compound & space group & system & functional & result \\
\hline
Hf2GaSb3 (hafnium gallium antimonide) & P-4m2 & (100) slab, outermost layer a half-occupied layer of HfSb2, subsurface HfGaSb & r²SCAN & outward relaxation of surface Hf atoms relative to the slab center -0.28 Å \\
LaNb2N3 (lanthanum niobium nitride) & Immm & (010) slab, outermost layer LaNb2N3, subsurface LaNb2N3 & r²SCAN & outward relaxation of surface Nb atoms relative to the slab center -0.15 Å; outward relaxation of surface La atoms relative to the slab center -0.13 Å \\